DFT results

When the band of the antisymmetric Hf-Cl stretch of Cl bonded to Hf (mixed with the torsion of OH bonded to Si; one mode per cell) at the reacting site before the step O-HfCl3* + N2H4 → O-HfCl2(NHNH2)* + HCl (earlier: HfCl4 binds at O-H and loses Cl as HCl) on α-cristobalite SiO2(101) with 4.9 single silanols per nm² (1.6 nm² cell) is calculated with r²SCAN+rVV10 (remark: less sure, as it couples to atoms that were held), the share of the named motion in the band is 60 %.
When the reaction [C4H10N]* + MoCl5 → Cl* + [C4H10N]MoCl4 at a full inhibitor layer of butylamine (bound by BuNH2 → C4H10N* + ½ H2; 6.1 per nm²) on pristine W(110) (10 Pa gas pressure, 1.48 nm² cell) is calculated with transition-state theory on rev-vdW-DF2//r²SCAN+rVV10 (remark: not checked against measurements; each molecule is taken to wait as the bound ion; from a constrained structure, not a true saddle; other bonds change too; the top may be a constrained point on the way into the layer; with estimated vibrations), the log10 of the reverse rate constant in s⁻¹ (400 °C) is 5.3.
When MoOF2* dissociation to MoF2* + O* at the (110) surface of molybdenum is calculated with RPBE//rev-vdW-DF2 (remark: this method puts whole depositions too far uphill), the reaction energy (each species adsorbed separately) is -0.63 eV.
When tetrakis(dimethylamido)hafnium adsorbed on hydroxylated m-ZrO2(-111) surface (4.5 bridging OH/nm²) (surface cell area 1.33 nm²) is calculated with ωB97M-V//r²SCAN+rVV10 (remark: not checked against measurements; includes a rearrangement of the surface), the molecular adsorption energy (negative if bound) is -3.26 eV.